First-principles data

Formula, Symmetry, Method, Calculated band-gap energy [eV]
Ga4SbP3, P63mc, HSE06, 1.25
BiAsTe3, Fdd2, HSE06, 0.66